First-principles data

1. I2 adsorbed on α-cristobalite SiO2(101) with 4.9 single silanols per nm², coverage 0.61 per nm², intact: ωB97M-V//r2SCAN+rVV10 (remark: the same calculation in r2SCAN+rVV10 missed its lab check) ΔE_ads (negative means binding) -0.44 eV
2. benzotriazole adsorbed on amorphous Al2O3 with 7.2 OH per nm², associative (non-dissociative) adsorption at 0.90 nm⁻²: rev-vdW-DF2//r2SCAN+rVV10 (remark: not checked against measurements; one small patch, and a learned potential made the glass; the surface is metastable, as it has a lower form) ΔE_ads (negative means binding) -1.40 eV
3. MoOI adsorbed on Mo(111): r2SCAN+rVV10//rev-vdW-DF2 (remark: the same calculation in rev-vdW-DF2 missed its lab check) binding energy to the surface (negative if bound) -7.44 eV, formation energy taking Mo(s), HI(g), H₂O(g) and H₂(g) as the reference states -4.21 eV
4. Al(CH₃CH(CH₂)CH₃)Cl₂(ads) on Al₃Sc(111) terminated by a mixed Al/Sc layer: rev-vdW-DF2 (remark: this method missed its lab check) binding energy to the surface (negative if bound) -1.92 eV, formation energy taking Al(s), CH₄(g), HCl(g) and H₂(g) as the reference states -1.53 eV
5. CoCp2 adsorbed on Si(100)-(2×1), with one OH and one H on each dimer, and every OH on the same side of the row, associative (non-dissociative) adsorption at 0.85 nm⁻²: r2SCAN+rVV10 in VASP (remark: not checked against measurements; the gap nearly closes, so it's sensitive to the cell and method) ΔE_ads (negative means binding) -0.66 eV
6. atomic Cl adsorbed on Cu(111): r2SCAN+rVV10//rev-vdW-DF2 (remark: the same calculation in rev-vdW-DF2 missed its lab check) binding energy to the surface (negative if bound) -3.66 eV, energy of formation from HCl(g) and H₂(g) -1.39 eV
7. NMe3 adsorbed on β-Si3N4(0001) with 6.0 F and 6.0 NH per nm², coverage 0.67 per nm², intact: RPBE-D3//r2SCAN+rVV10 (remark: not checked against measurements) ΔE_ads (negative means binding) -0.50 eV
8. Ta(NtBu)(NEt2)3 adsorbed on fluorinated monoclinic HfO2(-111), with 18.3 F per nm², associative (non-dissociative) adsorption at 0.57 nm⁻²: HSE06-D3//r2SCAN+rVV10 (remark: not checked against measurements; the surface is metastable, as it has a lower form; a bond of the surface opens) ΔE_ads (negative means binding) -1.96 eV